Calculated properties

| Compound | Space group | System | Functional | Result |
|---|---|---|---|---|
| tantalum niobium nitride (TaNbN$_{2}$) | P$\bar{6}$m2 | - | PBE | electronic DOS in a window of about ±0.2 eV centered on the Fermi energy 0.070 states/eV per atom |
| (100) monoclinic sodium nickel oxide surface | - | 10.0 Å thick film | r²SCAN | maximum local spin moment 0.854 Bohr magnetons |
| indium gallium aluminum nitride (InGa$_{2}$Al$_{3}$N$_{6}$) | Cm | (010) surface, 4.8 Å thick film | PBEsol | mean NN distance 1.854 Å; film thickness (nucleus to nucleus) 3.600 Å; shortest interatomic distance 1.794 Å |
| chromium tantalum niobium selenide (Cr$_{2}$TaNbSe$_{8}$) | Pm | - | rev-vdW-DF2 | electronic DOS in a window of about ±0.4 eV centered on the Fermi energy 0.423 states/eV per atom; spin polarisation near the Fermi level 11.17 %; maximum local spin moment 2.547 Bohr magnetons; ΔE$_{mix}$ vs. Pmn21 CrTaSe$_{4}$ and Pmn21 CrNbSe$_{4}$ 0.426 meV/atom |